Simulation summary

BaAu2GaGe (barium gold gallium germanide) (space group P4/nmm) was studied in DFT-r2SCAN, where its volume-normalized absorption cross section of a small nanosphere in water (400–700 nm) equals 22 μm²/μm³ and its volume-normalized absorption cross section of a small nanosphere in water (700–1350 nm) equals 4.3 μm²/μm³.

Within DFT-r2SCAN, ThRh (space group Cmcm) is found to have a volume-normalized absorption cross section of a small nanosphere in water (400–700 nm) of 13 μm²/μm³ and a volume-normalized absorption cross section of a small nanosphere in water (700–1350 nm) of 5.6 μm²/μm³.

Within r2SCAN+rVV10, Sr3ZnO (space group Pm-3m) is found to have a volume-normalized absorption cross section of a small nanosphere in water (400–700 nm) of 30 μm²/μm³ and a volume-normalized absorption cross section of a small nanosphere in water (700–1350 nm) of 18 μm²/μm³.

Within DFT-r2SCAN, AgAu2Bi intermetallic (space group P4/mmm) is found to have a volume-normalized absorption cross section of a small nanosphere in water (400–700 nm) of 16 μm²/μm³ and a volume-normalized absorption cross section of a small nanosphere in water (700–1350 nm) of 3.9 μm²/μm³.

Within DFT-r2SCAN, Sc3Ni4Sn2 (space group P-3m1) is found to have a volume-normalized absorption cross section of a small nanosphere in water (400–700 nm) of 13 μm²/μm³ and a volume-normalized absorption cross section of a small nanosphere in water (700–1350 nm) of 5.5 μm²/μm³.

Within DFT-r2SCAN, LaRu2PN (space group Cmcm) is found to have a volume-normalized absorption cross section of a small nanosphere in water (400–700 nm) of 16 μm²/μm³ and a volume-normalized absorption cross section of a small nanosphere in water (700–1350 nm) of 5.3 μm²/μm³.

Mg2Ag4Ga5 intermetallic (space group Immm) was studied in DFT-r2SCAN, where its volume-normalized absorption cross section of a small nanosphere in water (400–700 nm) equals 9.2 μm²/μm³ and its volume-normalized absorption cross section of a small nanosphere in water (700–1350 nm) equals 2.9 μm²/μm³.

Li4MgPt2Al intermetallic (space group P-4m2) was studied in DFT-r2SCAN, where its volume-normalized absorption cross section of a small nanosphere in water (400–700 nm) equals 29 μm²/μm³ and its volume-normalized absorption cross section of a small nanosphere in water (700–1350 nm) equals 3.0 μm²/μm³.

Pd2Cu3Ag2 intermetallic (space group C2/m) was studied in DFT-r2SCAN, where its volume-normalized absorption cross section of a small nanosphere in water (400–700 nm) equals 23 μm²/μm³ and its volume-normalized absorption cross section of a small nanosphere in water (700–1350 nm) equals 5.0 μm²/μm³.

Sr2AgAu6Si (space group C2/m) was studied in DFT-r2SCAN, where its volume-normalized absorption cross section of a small nanosphere in water (400–700 nm) equals 27 μm²/μm³ and its volume-normalized absorption cross section of a small nanosphere in water (700–1350 nm) equals 4.6 μm²/μm³.

Within DFT-r2SCAN, Ag4Zn2Ga (space group Cmmm) is found to have a volume-normalized absorption cross section of a small nanosphere in water (400–700 nm) of 15 μm²/μm³ and a volume-normalized absorption cross section of a small nanosphere in water (700–1350 nm) of 3.6 μm²/μm³.

Ba2Mg3Zn4 (space group Cmce) was studied in DFT-r2SCAN, where its volume-normalized absorption cross section of a small nanosphere in water (400–700 nm) equals 22 μm²/μm³ and its volume-normalized absorption cross section of a small nanosphere in water (700–1350 nm) equals 4.0 μm²/μm³.

MgAg4Ga2 intermetallic (space group I4/mmm) was studied in DFT-r2SCAN, where its volume-normalized absorption cross section of a small nanosphere in water (400–700 nm) equals 11 μm²/μm³ and its volume-normalized absorption cross section of a small nanosphere in water (700–1350 nm) equals 2.2 μm²/μm³.

Ba2Pd6AgGe (barium palladium silver germanide) (space group C2/m) was studied in DFT-r2SCAN, where its volume-normalized absorption cross section of a small nanosphere in water (400–700 nm) equals 17 μm²/μm³ and its volume-normalized absorption cross section of a small nanosphere in water (700–1350 nm) equals 5.7 μm²/μm³.

Within DFT-r2SCAN, LiPuN2 (lithium plutonium nitride) (space group I4_1/amd) is found to have a volume-normalized absorption cross section of a small nanosphere in water (400–700 nm) of 9.9 μm²/μm³ and a volume-normalized absorption cross section of a small nanosphere in water (700–1350 nm) of 7.0 μm²/μm³.

Within DFT-r2SCAN, NbNiAuZn intermetallic (space group P4mm) is found to have a volume-normalized absorption cross section of a small nanosphere in water (400–700 nm) of 17 μm²/μm³ and a volume-normalized absorption cross section of a small nanosphere in water (700–1350 nm) of 4.8 μm²/μm³.